Simulation summary

Task: estimate the DFT-PBEsol result for the (11$\bar{2}$0) surface of ScCu$_{2}$GaO$_{4}$ (P$\bar{3}$m1, #164) (film 4.6 angstroms in thickness).
Answer: ionisation energy 4.37 eV

Q: What does HSE06@PBE give for a two-dimensional crystal of ordered In$_{0.5}$Ga$_{0.5}$Se (Pmn2$_{1}$, #31) (1 monolayer)?
A: The ionisation energy is 6.39 eV.

Q: What does DFT-PBE give for the (11$\bar{2}$0) surface of Al$_{2}$CS (P3m1, #156) (film 5.2 angstroms in thickness)?
A: The ionisation energy is 4.51 eV.

Task: estimate the DFT (LDA) result for the (100) surface of ordered Sn$_{0.5}$Ge$_{0.5}$ (Pmma, #51) (hydrogen-terminated film, 8.6 Å thick).
Answer: ionisation energy 4.56 eV